First-principles data

Compound & Symmetry & Theory & Total magnetic moment per atom [μ_B/atom] \\
\hline
AsCu$_{3}$SSe$_{3}$ & Cm & r2SCAN & 0.00 \\
La12BiMg3Al5Se27 & P1 & r2SCAN & 0.00 \\